First-principles data

## Zn3S2Te [Cc], As substituting for S (site 1 of 2), 1 in 12
r2SCAN results
remark: doubtful: the moment doesn't fit the electron count, so bands are partly filled on this k-mesh
total spin moment per cell: 0.889 μ_B
maximum spin magnetic moment on a single atom: 0.187 μ_B

## zinc-blende aluminium arsenide, Pb(Al) defect, substituted fraction x = 1/27
PBEsol+SOC results
remark: doubtful
total spin moment per cell: 0.237 μ_B
maximum spin magnetic moment on a single atom: 0.028 μ_B

## chalcopyrite silver indium diselenide [I4̄2d], Nb(In) defect, substituted fraction x = 1/8
PBEsol results
remark: doubtful: the moment doesn't fit the electron count, so bands are partly filled on this k-mesh
total spin moment per cell: 1.778 μ_B
maximum spin magnetic moment on a single atom: 0.979 μ_B

## orthorhombic ZnGeN2 [Pna21], Au substituting for Zn, 1 in 8
optB88-vdW results
total spin moment per cell: 0.997 μ_B
maximum spin magnetic moment on a single atom: 0.329 μ_B

## rubidium potassium copper arsenide Rb₂KCu₃As₂ [R3̄m], neutral V(Cu) defect, periodic cell with 32 atoms
PBEsol results
remark: doubtful
total spin moment per cell: 0.184 μ_B
maximum spin magnetic moment on a single atom: 0.023 μ_B

## NaCN₄H₃O [Pmma], P(C) defect, substituted fraction x = 1/4
rev-vdW-DF2 results
total spin moment per cell: 1 μ_B
maximum spin magnetic moment on a single atom: 0.193 μ_B

## nickel titanium oxide NiTi₂O₅ [Cmcm], N(O) defect (next to 1 Ni and 3 Ti), substituted fraction x = 1/30
PBEsol results
total spin moment per cell: 11 μ_B
maximum spin magnetic moment on a single atom: 1.504 μ_B

## vacancy-ordered double perovskite potassium hexachlorotitanate(IV), neutral Cuᵢ defect, periodic cell with 36 atoms
r2SCAN results
total spin moment per cell: 1 μ_B
maximum spin magnetic moment on a single atom: 0.292 μ_B

## cadmium indium oxide [I4₁/amd], Mo(Cd) defect, substituted fraction x = 1/4
TASK results
remark: doubtful: the moment doesn't fit the electron count, so bands are partly filled on this k-mesh
total spin moment per cell: 2.778 μ_B
maximum spin magnetic moment on a single atom: 2.187 μ_B

## ordered Rb₀.₅K₀.₅AuS [Amm2], P(S) defect (6-fold site), substituted fraction x = 1/8
SOGGA results
remark: doubtful: it relaxed to a cell whose proportions differ from the given one's by over 8%
total spin moment per cell: 0.999 μ_B
maximum spin magnetic moment on a single atom: 0.240 μ_B

## ordered Sr₀.₅Ca₀.₅HfO₃ [Imm2], Nb(Hf) defect, substituted fraction x = 1/6
AK13 results
total spin moment per cell: 0.997 μ_B
maximum spin magnetic moment on a single atom: 0.833 μ_B

## Cd5HgSeTe5 [P3m1], Ga substituting for Hg, 1 in 4
r2SCAN+D4 results
remark: doubtful: the moment doesn't fit the electron count, so bands are partly filled on this k-mesh
total spin moment per cell: 0.551 μ_B
maximum spin magnetic moment on a single atom: 0.104 μ_B